{"compound": "amorphous HfO2 with 6.7 OH per nm²", "system": "reaction RuCpEt(CO)2 → Ru(C5H5)(CO)2* + Et* (RuCpEt(CO)2 = dicarbonyl(cyclopentadienyl)(ethyl)ruthenium), 1.19 nm² cell, gas at 10 Pa", "method": "transition-state theory on r2SCAN+rVV10", "remark": "this method missed its lab check on sticking probabilities; a lower path may exist; a structure isn't fully relaxed; one patch of a glass that a learned potential made; the product can fall back, so it assumes a further step that takes 1 s; the saddle may be that of another motion; with estimated vibrations", "log10 of the net rate per site in s⁻¹ at 150 °C, for this reaction in the absence of competing ones": -19.6, "log10 of the net rate per site in s⁻¹ at 250 °C, for this reaction in the absence of competing ones": -17.6, "log10 of the net rate per site in s⁻¹ at 350 °C, for this reaction in the absence of competing ones": -17.2, "log10 of the net rate per site in s⁻¹ at 450 °C, for this reaction in the absence of competing ones": -16.9}
{"compound": "the Σ3 (55-1)/(117)[1-10] asymmetric tilt grain boundary in rock-salt ZrN", "method": "LAK + Landauer transport", "remark": "the same calculation in r2SCAN missed its lab check on pure metals' clean boundaries; may include another fault beside the boundary; a lower structure may exist", "Sharvin-corrected specific resistance [fΩ m²]": 2.09, "mean electron reflection probability for incidence from the (55-1) grain [%]": 70.6, "mean electron reflection probability for incidence from the (117) grain [%]": 68.8, "G/A (Landauer) [×10¹⁵ S/m²]": 0.3344}
{"compound": "amorphous Si3N4 with 4.3×10¹⁴ cm⁻² NH2 and 4.3×10¹⁴ cm⁻² NH", "system": "reaction [C4H8O]* + Mo(PhEt)2 → [C4H8O]Mo(PhEt)* + PhEt (Mo(PhEt)2 = bis(ethylbenzene)molybdenum) at a full inhibitor layer of butanal (bound by butanal → C4H8O*; 0.9 per nm²), in-plane cell area 1.16 nm²", "method": "HSE06-D3(BJ)//r2SCAN+rVV10", "remark": "not checked against measurements; its edge-sharing tetrahedra may be unusually reactive; one patch of a glass that a learned potential made; the slab has a lower form", "reaction energy from the separated reactants to the adsorbed products [eV]": 0.03, "reaction energy from the separated reactants to the separated products [eV]": 1.00}
{"compound": "2H-molybdenum(IV) sulfide", "space_group": "P63/mmc", "system": "W_i center", "method": "r2SCAN+rVV10", "minimum W–S interatomic distance in charge state +3 [Å]": 2.44, "minimum W–S interatomic distance in charge state -2 [Å]": 2.20}
{"compound": "InGaZnO4 in the amorphous state", "system": "O atom (bonded to 1 In, 1 Ga and 2 Zn at 1.86 to 2.18 Å), quenched, defect-free, sample ID 3", "method": "r²SCAN", "remark": "such values missed their lab check; a learned potential made the glass", "nuclear quadrupole coupling constant C_Q of ¹⁷O [MHz]": -2.04, "quadrupolar asymmetry": 0.58}
{"compound": "gaseous Mn(O2CH)2", "system": "name: bis(formato)manganese", "method": "B2GP-PLYP-D3(BJ)//ωB97X-D3(BJ)", "remark": "not checked against measurements", "adiabatic IP [eV]": 9.05}
{"compound": "(Ca, Ti)-codoped GaN in the rocksalt structure (25% and 25% of cation sites, respectively)", "system": "zero stress, one Ga24Ca12Ti12N48 special quasirandom structure (SQS)", "method": "HSE06 on r2SCAN+rVV10 geometries", "remark": "the same calculation in r2SCAN+rVV10 missed its lab check", "relative energy with respect to the wurtzite phase [meV per formula unit]": 304.3}
{"compound": "the bcc Mo(110) / 45.2 O atoms per nm² / fcc Cu(111) junction", "system": "listed from the bottom up, matched at 11:14 surface cells, strained by up to 1.7%, each crystal's close-packed rows turned from the last one's by 4°", "method": "LDA + Landauer transport", "remark": "the same calculation in r2SCAN missed its lab check on sharp joins of pure metals; an idealized interface; its magnetic state is unsure; a lower structure may exist", "Sharvin-corrected specific resistance [fΩ m²]": 10.7, "mean electron reflection probability for incidence from the lower Mo [%]": 92.9, "mean electron reflectance for downward incidence from the upper Cu [%]": 92.3, "G/A (Landauer) [×10¹⁵ S/m²]": 0.08625}
{"compound": "protonolysis reaction AlH(CH3)2(g) + N2H4(g) → AlH(NH2NH)(CH3)(g) + CH4(g)", "method": "CCSD(T)//ωB97X-D3(BJ)", "remark": "the same calculation in ωB97M-V missed its lab check on activation energies", "enthalpy of activation at 298 K (singlet pathway, from separated reactants) [kJ/mol]": 17.6}
{"compound": "amorphous Ga-Zn-O with Ga:Zn = 1:5", "system": "O atom (bonded to 1 Ga and 2 Zn; 3.83 Å from the defect) at interstitial H (charge -1; as a hydroxyl; nearest metals Zn at 2.4 Å, Zn at 2.4 Å, Zn at 2.4 Å, Ga at 2.9 Å and Zn at 2.9 Å)", "method": "LAK on r2SCAN geometries", "remark": "such values missed their lab check; a learned potential made the glass; metals trap two of the electrons, and in HSE06 such forms are almost never as stable as charge +1", "nuclear quadrupole coupling constant C_Q of ¹⁷O [MHz]": 3.60}
{"compound": "CH3CH2CH2CH3 on Ir(211)", "method": "r2SCAN+rVV10//rev-vdW-DF2", "remark": "the same calculation in rev-vdW-DF2 missed its lab check on binding energies", "Gibbs free energy change on adsorption (harmonic) at 200 °C and 10 Pa [eV]": 0.23, "Gibbs free energy change on adsorption (harmonic) at 300 °C and 10 Pa [eV]": 0.46, "Gibbs free energy change on adsorption (harmonic) at 400 °C and 10 Pa [eV]": 0.69}
{"compound": "non-polar orthorhombic (Pbcn) Hf0.5Zr0.5O2 with Sc on 6.25% of the cation sites and compensating vacancies on 1.56% of the O sites", "system": "clamped to the polar phase's (001) plane at -3% biaxial strain, in its own lowest orientation, one quasi-random Hf15Zr15Sc2O63 cell", "method": "r2SCAN+rVV10", "effective coordination number of O": 2.9, "average bond distance of O to its bonded neighbors [Å]": 2.070}
{"compound": "NbNiAs2", "space_group": "Pnma", "system": "crystal structure from r2SCAN, cell edges b, a, c in order of increasing length", "method": "r2SCAN + Boltzmann transport with a constant relaxation time", "remark": "this method missed its lab check on Hall coefficients for a constant mean free path", "295 K ordinary Hall coeff. (low field, B along a, − for electrons, + for holes) [×10⁻¹⁰ m³/C]": 8.21, "low-field ordinary Hall constant at 295 K for a field applied along the b direction (positive if hole-like) [×10⁻¹⁰ m³/C]": 2.08, "initial slope dρ_H/dB of the ordinary Hall resistivity at 295 K for B ∥ c (negative if electron-like) [×10⁻¹⁰ m³/C]": -0.526, "direction-averaged ordinary low-field Hall coefficient RH at 295 K (negative for electrons) [×10⁻¹⁰ m³/C]": 3.26}
{"compound": "electron-impact fragmentation of AlCl(PH3) gas into the cation Al(PH3)⁺ and the atomic anion Cl⁻", "method": "r2SCAN-D4//ωB97X-D3(BJ)", "remark": "not checked against measurements", "reaction threshold energy from thermochemistry at 0 K [eV]": 6.91}
{"compound": "sandwich of non-crystalline HfO2 between TaN(001) slabs (oxygen content raised by 4.8 atoms per nm²)", "system": "Ta atom (bonded to 6 N at 2.14 to 2.32 Å and 1 Ta at 2.75 Å; 2.3 Å into the electrode from the electrode's outer plane) in a stack", "method": "r2SCAN ΔSCF", "remark": "atoms' shifts narrowly missed their lab check; one small model of the interface; the stack has a lower, rebuilt form", "ΔEB(Ta 4f) relative to TaF5 vapor (solid referred to the Fermi level, vapor to the vacuum level) [eV]": -11.94, "Ta 4f core-level shift (CLS) with respect to the mean line inside the electrode [eV]": -0.08}
{"compound": "As_2O≡Ga• centre near the interface of Al2O3 on cation-terminated In0.5Ga0.5As(001)", "system": "0.5 Å into the In0.5Ga0.5As from interface 1, the upper cation-terminated (001) face of In0.5Ga0.5As against Al2O3, total charge 0, reaction: Ga• + H2O → Ga-OH + H", "method": "HSE", "remark": "one path at one site in one model; the dangling bond's spin starts on another atom; the released atom ends up bonded, not free; the reactants have a lower arrangement; not checked against measurements", "energy barrier from the initial state to the transition state [eV]": 1.08}
{"compound": "the aqueous equilibrium [Sr(H2O)9]²⁺ + NH2OH ⇌ [Sr(NH2OH)(H2O)7]²⁺ + 2 H2O", "system": "ligand, in any protonation state: hydroxylamine", "method": "PBE0-D3(BJ)/SMD//B3LYP-D4 with 12 explicit outer waters", "remark": "the same calculation in ωB97M-V/SMD missed its lab check; the method's mean absolute error on like measurements is 2.2 log units", "log K for binding at 25 °C": 3.3}
{"compound": "Cu", "space_group": "Fm-3m", "system": "Cl-H pair (Cl on Cu's site and interstitial H), 108-site supercell", "method": "r²SCAN", "d(Cl–H) in the lowest-energy structure found [Å]": 2.46}
{"compound": "the gas-phase reaction ZnHBr → ZnH + Br", "method": "r2SCAN-D4//PBE0-D3(BJ)", "bond dissociation enthalpy, ΔH_298 [kJ/mol]": 397.1}
{"compound": "the gas-phase dissociative ionization e⁻ + SnCl2Br2 → SnClBr2 + Cl⁺ + 2 e⁻", "method": "r2SCAN-D4//ωB97X-D3(BJ)", "remark": "not checked against measurements", "reaction threshold energy from thermochemistry at 0 K [eV]": 16.44}
{"compound": "an isolated pair of neutral Zn and Sb atoms", "system": "lowest electronic state found, classical scattering by the repulsive part of the potential, by centre-of-mass energy", "method": "scalar-relativistic ωB97M-V", "remark": "not checked against measurements", "momentum-transfer cross section at 100 eV [Å²]": 4.44, "momentum-transfer cross section at 300 eV [Å²]": 2.86, "momentum-transfer cross section at 1000 eV [Å²]": 1.58, "momentum-transfer cross section at 3000 eV [Å²]": 0.832}
{"compound": "fivefold-coordinated site on ScF3(100)", "system": "reaction Sc* + F* + Sn(acac)2(g) → Sc(acac)* + SnF(acac)(g) at a top Sc atom (originally bonded to 5 F), 1.62 nm² slab cell", "method": "HSE06-D3(BJ)//r2SCAN+rVV10", "remark": "not checked against measurements", "ΔE_uptake of the ligand [eV]": -1.16}
{"compound": "a-SiO2 (4.1 OH/nm²)", "system": "tricarbonyl(1,3-cyclohexadiene)ruthenium adsorbed on a full inhibitor layer of acetic acid (bound by AcOH + OH* → C2H3O2* + H2O; 3.4 per nm²), in-plane cell area 1.45 nm²", "method": "optB88-vdW//r2SCAN+rVV10", "remark": "not checked against measurements; one patch of a glass that a learned potential made; the slab has a lower form", "molecular ΔE_ads (negative for binding) [eV]": -0.94}
{"compound": "otherwise hydrogen-terminated Ge(110) surface", "system": "band of the antisymmetric P-H stretch of PH2 bonded to Ge (one mode per cell) at the reacting site after the step PH3(g) → PH2* + H* (at two bonded surface atoms (bare Ge and bare Ge)), 1.4 nm² per periodic cell", "method": "r2SCAN+rVV10", "remark": "the product may have lower forms", "average interatomic distance in the bonds that stretch [Å]": 1.419, "axial component of the bond's Cartesian interatomic force constant [eV/Å²]": 19.9}